{"formula": "amorphous InGaZnO4 cooled from the melt at 270 K/ps", "case": "In atom (bonded to 6 O; 3.93 Å from the defect) at an O vacancy (charge 0; the missing O was bonded to 1 In, 1 Ga and 2 Zn; nearest metals Ga at 1.5 Å, In at 1.9 Å, Zn at 2.2 Å, Zn at 2.5 Å and In at 3.5 Å)", "xc": "LAK on r²SCAN geometries", "remark": "such values missed their lab check, which had only other elements; a learned potential made the glass", "C_Q (e²qQ/h) of ¹¹⁵In [MHz]": 146}